Simulation summary

In3As5F12 in Cc, no. 9; r2SCAN+rVV10; average volume per atom 18 Å3/atom
Fe3In2O6 in P-1, no. 2; r2SCAN+U; E_f -1.6 eV atom⁻¹
ZrTe2 in P6_3/mmc, no. 194; r2SCAN+rVV10; theoretical E_gap 0.0 eV
FeO in P4_2/mmc, no. 131; r2SCAN+U; largest altermagnetic band splitting 1.96 eV; average altermagnetic spin splitting 0.614 eV; energy gain of the most stable altermagnetic configuration over the lowest non-altermagnetic one 3.3 meV per magnetic atom
Mn3SiBi2 in P-6m2, no. 187; r2SCAN+rVV10; max. atomic moment 3.50 Bohr magnetons; μ_0M_s 0.00 T; unsigned degree of spin polarisation at E_F 0.00 %; magnetic energy difference ΔE = E_other − E_FM (lowest-energy other order) -76 meV per magnetic atom
NiSc2F10 in C2/m, no. 12; derived from VASP (r2SCAN) and from the RPA on formation and cohesion (on r2SCAN's orbitals); discrepancy in energy of formation between the random-phase approximation and the exchange-correlation functional 0.19 eV atom⁻¹
Rb4Ti2NH2OF15 in P1, no. 1, start: r²SCAN; GW (G0W0 from r2SCAN); theoretical E_gap 7.2 eV
TiMo4Ga2 in R-3m, no. 166; DFT-r2SCAN; ρ 8.88 g cm⁻³; energy relative to competing phases 300 meV/atom; energy of cohesion 4.68 eV atom⁻¹; D(E_F) 0.87 per eV per atom